Mg3ZnSi4N8 [No. 1] / optB88-vdW / electron band mass 0.35 m_e
PbGeSi2O8 [No. 5] / PBEsol / electron band mass 0.80 m_e